Task: estimate the PET-OMAD-S (machine-learned potential) result for Zr$_{6}$Ge$_{2}$Al (space group P$\bar{6}$2m).
Answer: shear modulus (Hill average) 42.82 GPa, Young's modulus (Hill average) 113.4 GPa, elastic constant C11 170.5 GPa, elastic constant C12 83.63 GPa, elastic constant C13 87.28 GPa and elastic constant C33 123.9 GPa